First-principles data

Crystal & Symmetry & Case & Method & Remark & Result \\
\hline
HfOCl2 & R3m & at 0.5 GPa & vdW-DF3-opt2 & - & atomic volume 18 Å3/atom \\
V2MoTe6 & P-6m2 & - & HSE & doubtful & calculated bandgap energy 0.5 eV \\
MgNiPdSc & No. 216 & - & GGA-PBEsol & - & heat of formation -0.6 eV atom⁻¹ \\
Ge₆S₂SeTe₃ & No. 47 & - & r²SCAN & - & atomic volume 24 Å3/atom \\
Ag₃Bi₂Pr & No. 164 & - & PBEsol+SOC & - & mean density of states in a window of roughly ±0.2 eV centred on EF 1.430 states/eV per atom; highest spin magnetic moment among all atomic sites 2.026 μB; largest single-atom μ_orb (magnitude) 2.495 μB \\
IrNi₂W & No. 139 & - & r²SCAN & - & mass density 16.13 g cm⁻³; average distance from each atom to its closest neighbor 2.604 Å; lattice parameter a 3.683 Å; length of lattice vector c 7.487 Å; average of the 12 shortest interatomic distances from the Ir site 2.619 Å \\
InSiTe₃ & - & atomically thin sheet, in-plane εxx = εyy = -1.5% & HSEsol & - & calculated lowest direct band-gap energy E_dir 1.466 eV \\
TiHgS2 & R-3m & - & r²SCAN & - & heat of formation -1.1 eV atom⁻¹ \\
Nb2Pd & Fmmm & - & rVV10 & - & mean density of states in a window of roughly ±0.2 eV centred on EF 0.769 states/eV per atom; average Fermi velocity 4.623 10⁵ m/s \\
C₃H₅F₅NNb & No. 33 & - & HSE06+D3(BJ) & - & atomic volume 13 Å3/atom \\
Ca2BiSbO6 & C2/m & - & GGA-PBEsol & - & ΘD (elastic) 407.5 K \\
Sc3Te2S2 & C2/m & - & MACE-MPA-0 (machine-learned potential) & without LO-TO splitting & maximum zone-center phonon frequency (no LO-TO splitting) 267 cm-1 \\